First-principles data

hydroxylated α-cristobalite SiO2(101) (single silanols, 4.9 OH/nm²), band of the Si-O stretch of OH bonded to Si (mixed with the motion of the slab's own bonds; bend of OH bonded to Si; the higher in wavenumber of 2 such; 2 modes per cell) at the reacting site before the step O-MoCl4* + N2H4 → O-MoCl3(NHNH2)* + HCl (earlier: MoCl5 binds at O-H and loses Cl as HCl), A_cell = 1.6 nm² / PBEsol (remark: such values missed their lab check in r2SCAN+rVV10) / intensity-weighted ⟨ν̃_harm⟩ 955 1/cm